First-principles data

DFT-PBEsol predicts that a niobium atom occupying a copper lattice site (NbCu) in theta-Al2Cu (doped with 25% niobium) has an average DOS within approximately ±0.4 eV of the Fermi level of 0.430 states/eV per atom.

hybrid DFT (HSE06) predicts that manganese selenide (space group P4/nmm) has a maximum site-projected spin moment of 4.275 μB.